Simulation summary

crystal	symmetry	theory	net moment [μB/atom]
K₂O₅Ta₂	P4/mmm	r2SCAN	0.00
Na₂O₈P₂V	P4bm	r²SCAN+U	0.00